Simulation summary

CuMgAs in No. 129
functional: r²SCAN
ΔE$_{f}$: -0.43 eV per atom